{"formula": "wurtzite GaN", "sg": "P63mc", "case": "Li on Ga's site next to interstitial H, charge 0, spin 1/2, about Cs symmetry, nucleus: Ga with 4 N at 1.94 to 1.95 Å, 3.53 Å from the atom with the most spin", "xc": "r2SCAN on HSE06 geometries", "remark": "the isotropic part lacks core polarization; in a test radical the isotropic part was over 25% off the all-electron value", "isotropic ⁶⁹Ga hyperfine coupling a [MHz]": -17.6, "axial ⁶⁹Ga hyperfine coupling b (A∥ = a + 2b) [MHz]": 0.54}